DFT results

Task: estimate the PBEsol result for MgGeS3 [Pnma].
Answer: ΔHf -0.60 eV atom⁻¹

Q: What does rSCAN give for PtCo3Al4 [P4/mmm, #123] (remark: doubtful: it includes the strain energy of another functional's geometry)?
A: The ΔHf is -0.66 eV atom⁻¹.

Task: estimate the WC result for lanthanum scandium oxide [Imma, #74] (remark: doubtful: it includes the strain energy of another functional's geometry).
Answer: ΔHf -3.72 eV atom⁻¹

Task: estimate the r2SCAN+rVV10 result for Mg4ZrAg5 [P4/mmm, #123] (remark: doubtful: it includes the strain energy of another functional's geometry).
Answer: ΔHf -0.16 eV atom⁻¹

Q: What does r²SCAN give for MoCo [Pnma]?
A: The ΔHf is 0.24 eV atom⁻¹.

Q: What does PBEsol give for CaTaO2 [C2/m, #12]?
A: The ΔHf is -2.16 eV atom⁻¹.

Task: estimate the PBEsol result for SnPb4S2Te3 [I4mm, #107].
Answer: ΔHf -0.38 eV atom⁻¹

Q: What does HSE06 give for KTlCdSiS4 [I222, #23]?
A: The ΔHf is -0.84 eV atom⁻¹.

Q: What does LDA give for LiAgPbSe2 [P2/c, #13] (remark: doubtful: it includes the strain energy of another functional's geometry)?
A: The ΔHf is -0.50 eV atom⁻¹.

Q: What does r²SCAN give for Mg2CdZnTe4 [C2, #5]?
A: The ΔHf is -0.80 eV atom⁻¹.

Q: What does RPA@r2SCAN give for Ni3Sb [Pm-3m]?
A: The ΔHf is -0.13 eV atom⁻¹.
In the lab, Ni3Sb (δ, Pmmn) shows a formation enthalpy of -75.3 kJ/mol.

Task: estimate the PBEsol result for Ti3Ni3PtBi4 [Cm].
Answer: ΔHf -0.34 eV atom⁻¹